Computed values

A nearest-neighbor La_Hf–F_i pair in monoclinic HfO2 (space group P2_1/c, monoclinic) was studied in PBE0 (remark: F_i can rearrange into a lower defect), where its association energy (energy cost of separating the pair) for La_Hf⁻ + F_i⁻ → (La_Hf–F_i)²⁻ equals 0.54 eV.